Calculated properties

Q: What does DD-r2SCANH give for TiRuTe (space group F-43m, No. 216)?
A: The computed smallest direct gap is 1.876 eV.

Task: estimate the r2SCAN-L result for Ag₂AlBSe₄ (space group I-4, No. 82).
Answer: hole mass (harmonic mean over directions) 0.818 m_e